DFT results

Y6RhZn5 (space group No. 12), Ga_Zn defect (next to 8 Y and 6 Zn), 1 in 15 / r2SCAN+D3(BJ) / density of states within about 0.4 eV of the Fermi energy 0.595 states/eV per atom
ordered GaP0.2Sb0.8 (space group No. 44), (100) face, 8.5 Å film / sX-LDA / E_vac − E_CBM 4.1 eV
CeU3B3C5 (space group No. 25) / SevenNet-0 (machine-learned potential) / E_form -0.4 eV per atom
SrZrPdTe3 (space group No. 11) / PET-OMAD-S+D3(BJ) (machine-learned potential) / bulk modulus B_0 56 GPa